Simulation summary

formula	case	method	remark	result
O vacancy with 2 H atoms added near the interface between orthorhombic Hf0.5Zr0.5O2(100) and amorphous SiO2	located 3.0 Å inside the orthorhombic Hf0.5Zr0.5O2 layer from interface 1	HISS	one site in one model; not checked against measurements	binding energy (positive if bound) relative to 2 free H atoms (charge +1 before and after) 3.71 eV; binding energy (positive if bound) relative to 2 free H atoms (charge 0 before and after) 5.60 eV; binding energy (positive if bound) relative to 2 free H atoms (charge -1 before and after) 5.62 eV; binding energy (positive if bound) relative to 2 free H atoms (charge -2 before and after) 5.53 eV; binding energy (positive if bound) relative to 2 free H atoms (Fermi level at the CBM of orthorhombic Hf0.5Zr0.5O2) 5.53 eV
an O vacancy with added 2 H near the interface of amorphous SiO2 on amorphous InGaZnO4	5.6 Å into the amorphous SiO2 from interface 2	HISS	one site in one model; not checked against measurements	binding energy (positive if bound) relative to 2 free H atoms (charge +2 before and after) 3.66 eV; binding energy (positive if bound) relative to 2 free H atoms (charge 0 before and after) 5.23 eV; binding energy (positive if bound) relative to 2 free H atoms (Fermi level at the CBM of amorphous InGaZnO4) 5.23 eV